DFT results

formula & case & theory & remark & energy of the 5th of 5 peaks in the oxygen K-edge X-ray absorption spectrum [eV] \\
\hline
low-density amorphous InGaZnO4 (5.53 g/cm³) & O atom (neighbours Ga at 1.88 Å (which has 4 O), In at 2.01 Å (4 O), Zn at 2.05 Å (4 O)), sample 7, generated by quenching, no defect introduced, smeared by 1 eV, energy axis anchored to the peak position measured for ZnO & r²SCAN with a full core hole & such values missed their lab check; a learned potential made the glass & 544.6 \\
a-InGaZnO (In:Ga:Zn = 10:1:1) & O atom (neighbours Zn at 1.96 Å (which has 4 O), In at 2.15 Å (5 O), In at 2.27 Å (6 O), In at 2.33 Å (6 O); 2.14 Å from the defect) at an O vacancy (charge +2; the missing O was bonded to 2 In and 2 Zn; nearest metals Zn at 2.2 Å, In at 2.3 Å, In at 2.5 Å, Zn at 2.5 Å and In at 3.4 Å), 1 eV broadening applied, energy calibrant: measured ZnO peak & r²SCAN with half a core hole & such values missed their lab check; a learned potential made the glass & 544.4 \\
amorphous oxide of In and Zn in the atomic ratio 1:5 & O atom (neighbours Zn at 1.88 Å (which has 4 O), Zn at 1.92 Å (4 O), In at 2.09 Å (5 O)), sample 1, generated by quenching, no defect introduced, smeared by 1 eV, energy axis anchored to the peak position measured for ZnO & r²SCAN with a full core hole & such values missed their lab check; a learned potential made the glass & 546.7 \\
amorphous oxide of Ga and Zn in the atomic ratio 5:1 & O atom (neighbours Ga at 1.94 Å (which has 3 O), Zn at 2.01 Å (4 O), Ga at 2.03 Å (4 O), Ga at 2.05 Å (5 O); 2.3 Å from the defect) at an O vacancy (charge 0; the missing O was bonded to 3 Ga; nearest metals Ga at 1.5 Å, Ga at 1.6 Å, Ga at 2.1 Å, Ga at 3.6 Å and Ga at 3.7 Å), 1 eV broadening applied, energy calibrant: measured ZnO peak & r²SCAN with a full core hole & such values missed their lab check; a learned potential made the glass & 545.5 \\
a-InGaZnO (In:Ga:Zn = 2:1:3) & O atom (neighbours Zn at 2.00 Å (which has 4 O), In at 2.12 Å (5 O), In at 2.20 Å (4 O), Zn at 2.27 Å (5 O); 2.88 Å from the defect) at an O vacancy (charge 0; the missing O was bonded to 3 In and 1 Zn; nearest metals Zn at 1.9 Å, In at 1.9 Å, In at 2.1 Å, In at 2.3 Å and Ga at 3.3 Å), 1 eV broadening applied, energy calibrant: measured ZnO peak & r²SCAN with a full core hole & such values missed their lab check; a learned potential made the glass & 546.1 \\
amorphous oxide of Ga and Zn in the atomic ratio 1:2 & O atom (neighbours Ga at 1.92 Å (which has 4 O), Zn at 1.99 Å (4 O), Zn at 2.00 Å (4 O), Zn at 2.01 Å (4 O)), sample 7, generated by quenching, no defect introduced, smeared by 1 eV, energy axis anchored to the peak position measured for ZnO & r²SCAN with half a core hole & such values missed their lab check; a learned potential made the glass & 546.1 \\
a-InGaZnO (In:Ga:Zn = 3:1:2) & O atom (neighbours Zn at 1.93 Å (which has 4 O), Zn at 2.11 Å (4 O), In at 2.18 Å (5 O), In at 2.33 Å (5 O); 2.49 Å from the defect) at an O vacancy (charge +2; the missing O was bonded to 1 In and 3 Zn; nearest metals Zn at 2.2 Å, In at 2.3 Å, Zn at 2.5 Å, Zn at 2.5 Å and Zn at 3.4 Å), 1 eV broadening applied, energy calibrant: measured ZnO peak & r²SCAN with a full core hole & such values missed their lab check; a learned potential made the glass & 545.5 \\
amorphous In-Ga oxide (In:Ga = 3:1) & O atom (neighbours In at 2.06 Å (which has 5 O), In at 2.14 Å (5 O), In at 2.14 Å (5 O)), defect-free, quenched sample 8, 1 eV broadening, energy scale calibrated to ZnO's measured peak & r²SCAN with half a core hole & such values missed their lab check; a learned potential made the glass & 546.2 \\